Computed values

With HSE06, we obtain for Pt6In8Si (R-3) a V/N of 19 Å^3/atom.
With r2SCAN, we obtain for W2Ta3V2C7 (R3m) a V/N of 10 Å^3/atom.
With MACE-MPA-0 (machine-learned potential), we obtain for CuZrPO5 (C2/c) a lowest zone-center optical phonon frequency (negative if imaginary) of -127.9 cm^-1.
With TASK, we obtain for Cu3NaSe2 (R-3m) a calculated min. direct gap of 0.941 eV.